DFT results

crystal; symmetry; case; method; remark; result
clean rutile TiO2(110) surface; -; top Ti atom (originally bonded to 5 O) carrying 2 CF3COO (the surface has 2 H on its O atoms), 1.15 nm² cell; r2SCAN+rVV10; "a state may be metastable; sensitive to the slab's thickness"; "QTAIM charge of the Ti atom 2.36 e; total Bader charge of the ligands -1.38 e; outward movement of the Ti atom 0.64 Å; shortest Ti–surface bond length 1.91 Å; number of remaining Ti–surface bonds 5"
GaAs; -; interstitial titanium atom; r2SCAN; -; "Bader charge on Ti for defect charge state q = +2 1.27 e; Bader charge on Ti for defect charge state q = +1 1.10 e"
ZnInGaO4; R3m; Ti on Zn's site; r2SCAN; -; Bader charge on Ti for defect charge state q = +2 2.28 e
monoclinic HfO2; P21/c; Ti on Hf's site; r2SCAN; -; "Bader charge on Ti for defect charge state q = 0 2.35 e; Bader charge on Ti for defect charge state q = -1 2.05 e; Bader charge on Ti for defect charge state q = -2 1.69 e"
ZrHfO4; #2; titanium on the hafnium site, an ordered alloy; r2SCAN; -; "Bader charge on Ti for defect charge state q = 0 2.35 e; Bader charge on Ti for defect charge state q = -1 2.05 e; Bader charge on Ti for defect charge state q = -2 1.76 e"
Dy2O3; #206; titanium on the dysprosium site, on the 8a site with 6 O neighbours at a mean 2.28 Å; r2SCAN; -; "Bader charge on Ti for defect charge state q = +1 2.36 e; Bader charge on Ti for defect charge state q = 0 2.02 e; Bader charge on Ti for defect charge state q = -1 1.61 e"
HfSiO4; I41/amd; Ti on Hf's site; r2SCAN; -; "Bader charge on Ti for defect charge state q = 0 2.42 e; Bader charge on Ti for defect charge state q = -1 2.11 e; Bader charge on Ti for defect charge state q = -2 1.66 e"
Al7GaN8; #8; titanium on the gallium site, an ordered alloy; r2SCAN; -; "Bader charge on Ti for defect charge state q = +1 2.06 e; Bader charge on Ti for defect charge state q = 0 1.79 e; Bader charge on Ti for defect charge state q = -1 1.45 e"
2H-MoSe2; P63/mmc; Ti on Mo's site; r2SCAN+rVV10; this charge state isn't settled; Bader charge on Ti for defect charge state q = 0 1.57 e
alpha-CaF2; -; titanium on the calcium site; r2SCAN; -; "Bader charge on Ti for defect charge state q = +2 2.57 e; Bader charge on Ti for defect charge state q = +1 2.22 e; Bader charge on Ti for defect charge state q = 0 1.67 e; Bader charge on Ti for defect charge state q = -2 0.58 e"
an adatom of Ti on free-standing monolayer 1T-ZrSe2; -; -; HSE06; such sites, shapes and spins missed their lab check; Bader net charge on titanium in charge state -2 1.13 e
Mo-substitutional Ti in freestanding ML 2H-MoTe2; -; -; HSE06; such sites, shapes and spins missed their lab check; "Bader net charge on titanium in charge state -1 1.43 e; μ_spin, net, at charge -2 0.0 Bohr magnetons; separation between the Ti atom and its closest neighbour, Te, for q = -2 2.72 Å; Bader net charge on titanium in charge state -2 1.43 e"
anosovite-type Ta3N5; -; titanium on the tantalum site, on the 4c site with 6 N neighbours at a mean 2.08 Å; r2SCAN; -; "Bader charge on Ti for defect charge state q = +3 2.07 e; Bader charge on Ti for defect charge state q = -1 2.15 e"
Ti/2H-MoS2 (adatom on a free-standing monolayer, εxx = εyy = +4%); -; -; HSE06; such sites, shapes and spins missed their lab check; "Bader net charge on titanium in charge state +1 1.39 e; μ_spin, net, at charge 0 0.0 Bohr magnetons; separation between the Ti atom and its closest neighbour, S, for q = 0 2.13 Å; Bader net charge on titanium in charge state 0 1.48 e"
zinc-blende InSb; F-43m; interstitial Ti; r2SCAN+rVV10; -; "Bader charge on Ti for defect charge state q = +3 1.27 e; Bader charge on Ti for defect charge state q = +2 1.16 e; Bader charge on Ti for defect charge state q = +1 0.99 e"
LiNbO3-type TaLiO3; -; titanium on the tantalum site; r2SCAN; this charge state isn't settled; "Bader charge on Ti for defect charge state q = +3 2.28 e; Bader charge on Ti for defect charge state q = +2 2.30 e; Bader charge on Ti for defect charge state q = -1 2.36 e; Bader charge on Ti for defect charge state q = -2 2.13 e"